Simulation summary

Crystal	Symmetry	Case	Functional	Remark	Extraordinary minus ordinary refractive index
Al4 As3 Sb1	#215	-	LDA	-	0.000
Ba4 S3 Se1	#221	-	PBEsol	-	0.000
cadmium(II) telluride	-	-	PBE	-	0.000
ScGaAl2N4	R3m	-	PBEsol	-	-0.064
Br4 Cs1 K3	#221	-	PBEsol	-	0.000
Sr4SeS3	Pm-3m	-	PBEsol	-	0.000
Pb2MoWO8	I-4	-	PBEsol	-	-0.089
MgZnF4	I41md	-	PBEsol	-	0.020
NaCl-type magnesium selenide	-	-	LDA	-	0.000
InScN2	P-4m2	on the lattice of InGaN2	LDA	doubtful	-0.018
Mg3 S1 Te2	#119	-	PBEsol	-	0.025
Br3 I1 Rb4	#221	-	PBEsol	-	0.000
Br3 Cl1 H4 Sr4	#107	-	PBEsol	-	0.009
LiAg3Br4	Pm-3m	-	PBEsol	-	0.000
Mg2 O6 Sn1 Ti1	#146	-	PBEsol	-	-0.214
B1 magnesium sulphide	-	-	LDA	-	0.000